In3Ga2As4Sb in Cm, neutral F interstitial, 30-atom cell, from the pure elements by SevenNet-l3i5 (machine-learned potential) => defect formation energy -2.08 eV
chalcopyrite ZnSnP2, Te substitutional on Zn, 10% Te substitution by DD-r2SCANH => computed widest gap near the Fermi level 1.277 eV, computed gap between filled and empty levels 1.277 eV [experimental value: undoped ZnSnP2 (I-42d): band gap 1.66 eV]
K2Sb2STeSe2 in No. 1 by PBEsol => mean electron mass 0.18 electron masses
Cs2PoI6 in No. 225, (111) surface plane, 6.8 Å thick film by HSE06 => computed smallest direct gap 2.852 eV
Mn4Co5Ga in No. 123 by r²SCAN => lattice constant a 2.849 Å, lattice constant c 14.22 Å
NbWMo, (110) slab, ~8 Å thick ({10-10} of the parent hexagonal lattice), outermost W replaced by Ta by PBEsol => mean distance to the nearest neighbour 2.654 Å, height between the outermost atoms 6.301 Å, distance from a replaced site to the nearest atom of the rest of the film 2.621 Å
AsSeCl, neutral As-on-Se antisite in a sheet, 36-atom cell by r²SCAN => largest spin moment on one atom 0.054 μB
Ta2WMoO11 in No. 160, ultrathin sheet, 1 monolayer by LDA (remark: doubtful) => hole mass (harmonic mean over directions) 2.128 m_e